First-principles data

1. B2 ZrRu: PBE average DOS within approximately ±0.4 eV of the Fermi level 0.358 states/eV per atom
2. hexagonal ReB2 (space group P63/mmc), Mo substituting for Re, 25% Mo: LDA average DOS within approximately ±0.4 eV of the Fermi level 0.271 states/eV per atom